β-Si$_3$N$_4$(0001) with surface densities of 6.0 nm⁻² for NH$_2$ and 6.0 nm⁻² for NH, band of the antisymmetric deformation of CH3 bonded to N (8 modes per cell) at the reacting site before the step N-Hf(NH2)(NMe2)2* + NH3 → N-Hf(NH2)2(NMe2)* + HNMe2 (earlier: Hf(NMe2)4 binds at N-H and loses NMe2 as HNMe2, then NH3 replaces the grafted group's NMe2 with NH2, releasing HNMe2), cell area 1.5 nm² by DFT-PBEsol (remark: not checked against measurements) → per-cell infrared absorption intensity for light polarized normal to the surface 11 km/mol
OH-terminated α-cristobalite SiO$_2$(101) with 4.9 single Si-OH groups per nm², band of the Si-O stretch of OH bonded to Si (the lower in wavenumber of 2 such; one mode per cell) at the reacting site after the step Zn-O-H* + HfCl4 → Zn-O-HfCl3* + HCl (earlier: ZnMe2 binds at O-H and loses Me as CH4, then H2O replaces the grafted group's Me with OH, releasing CH4), cell area 1.6 nm² by rev-vdW-DF2 (remark: not checked against measurements; the product may have lower forms) → per-cell infrared absorption intensity for light polarized normal to the surface 17 km/mol